Q: What does harmonic transition-state theory on RPBE//rev-vdW-DF2 give for the reaction Ir(Cp)* → Ir(cyclo[CCHCHCHCH])* + H* on Ir(100) (remark: an adsorbate's ring lies on the surface, and has nearly left its metal)?
A: The log10 of the site-normalized backward rate constant in s⁻¹ at unit coverages, 300 °C is 4.8.

Task: estimate the harmonic transition-state theory on RPBE//rev-vdW-DF2 result for the decomposition of HCOOH* to CHOH* + O* on the (10-15) surface of ruthenium precovered with ethylbenzene at 1.8 molecules per square nanometer (1.69 nm² cell, PhEt: ethylbenzene).
Answer: log10 of the site-normalized backward rate constant in s⁻¹ at unit coverages, 300 °C -2.8